Computed values

PuMnAc₂S₆ (space group R-3) | r²SCAN | distance to the convex hull 88 meV atom⁻¹ | energy of cohesion 5.12 eV per atom | volumetric mass density 6.25 g/cc | formation energy with SOC -1.998 eV per atom
La6RhPt2 (space group P21/c) | r²SCAN | rhodium electric field gradient (V_zz) 4.74 ×10²¹ V/m² | asymmetry parameter of the electric field gradient at Rh 0.35
GaTlGeTe₃ (space group Cmcm) | r2SCAN+rVV10 | R(450 nm) 57 % | R(550 nm) 51 % | R(633 nm) 50 % | R(650 nm) 50 %
NaCo3(HAsO4)2(AsO4) (space group C2/c) | r2SCAN+U shifted to the HSE06 gap | RI (long-wavelength limit) 1.80 | high-frequency dielectric constant 3.23 | n at 589 nm 1.83 | optical anisotropy Δn in the long-wavelength limit 0.050 | refractive-index anisotropy at 589 nm 0.052 | Abbe number V_d 40
neptunium tetrafluoride (space group C2/c) | r2SCAN+U | average volume per atom 15.3 Å³ per atom
C₆H₃Cl₂OTl (space group C2) | r2SCAN+rVV10 | Bader volume averaged over Tl sites 32.4 Å3 | Bader volume averaged over H sites 6.6 Å3 | Bader volume averaged over C sites 10.3 Å3 | Bader volume averaged over O sites 14.2 Å3 | Bader volume averaged over Cl sites 29.2 Å3
Mo₂W₄VNb (space group P-4m2) | r²SCAN | Nb 4d orbital occupancy per atom 4.2 | barycentre of the filled part of the Nb 4d band referenced to the Fermi energy -2.55 eV | V 3d orbital occupancy per atom 3.8 | barycentre of the filled part of the V 3d band referenced to the Fermi energy -1.76 eV | W 5d orbital occupancy per atom 4.9 | barycentre of the filled part of the W 5d band referenced to the Fermi energy -2.65 eV
ZnCa₁₂Sr₃ (space group P4/mmm) | r²SCAN | mean atoms-in-molecules (AIM) charge on Sr 0.86 e | mean atoms-in-molecules (AIM) charge on Ca 0.02 e | mean atoms-in-molecules (AIM) charge on Zn -2.79 e
MnCd₄Se₅ (space group I-4) | r2SCAN+rVV10 | NN Mn–Se separation 2.53 angstrom | NN Cd–Se separation 2.64 angstrom
C12H6F6N2O (space group C2/c) | r2SCAN+rVV10 | mean atoms-in-molecules (AIM) charge on C 0.60 e | mean atoms-in-molecules (AIM) charge on H 0.11 e | mean atoms-in-molecules (AIM) charge on O -1.20 e | mean atoms-in-molecules (AIM) charge on N -1.29 e | mean atoms-in-molecules (AIM) charge on F -0.68 e
Sn₂InNaBr₈ (space group P2/m), 119Sn Mössbauer spectrum | r2SCAN+rVV10 | Sn isomer shift relative to CaSnO₃ or SnO₂ 4.12 mm/s | tin quadrupole splitting Δ 0.34 mm/s | tin electric field gradient (V_zz) -3.79 ×10²¹ V/m² | asymmetry parameter of the electric field gradient at Sn 0.65
MgCa₂Sr₆ (space group P4₂/mnm) | r²SCAN | average volume per atom 49.0 Å³ per atom
Zr4Ta3 (space group P6/mmm) | r²SCAN | ω_p 3.49 eV | RMS Fermi velocity 2.81 ×10⁵ m/s | resistivity–mean free path product (ρλ) 12.0 ×10⁻¹⁶ Ω m² | min. plasma freq. 3.20 eV | maximum plasma frequency 3.63 eV | ρ × λ (best axis) 11.6 ×10⁻¹⁶ Ω m²
ZnLa₂Si (space group Imm2) | r²SCAN | L* (CIELAB colour) 81 | a* coordinate in CIELAB color space -1 | yellowness (b*) 3 | C* 3
Ga₅NiSc₆ (space group Cmmm) | r²SCAN | (ρλ)_max (worst transport axis) 26.6 ×10⁻¹⁶ Ω m² | spin polarization P of the electric current -2 %
Sr₇Ba₂ (space group P-3m1) | r²SCAN | modulus of rigidity 6.8 GPa | Young's modulus 17.1 GPa | transverse contraction ratio 0.26 | volumetric mass density 2.80 g/cc | inverse volume compressibility 11.7 GPa | Ranganathan–Ostoja-Starzewski anisotropy index 2.6